Computed values

crystal & case & functional & remark & ω(O-H), harmonic stretch [1/cm] & O–H bond distance [angstrom] & q$_{Bader}$(H) [e] \\
\hline
H at an interstitial site in amorphous In-Mg oxide (In:Mg = 5:1 at. ratio) & charge +1, hydroxyl O bonded to In at 2.22, 2.23 and 2.33 Å, next O at 1.56 Å from H & r²SCAN & a learned potential made the glass; this method's wavenumbers just missed their lab check & 2646 & 1.019 & 0.62 \\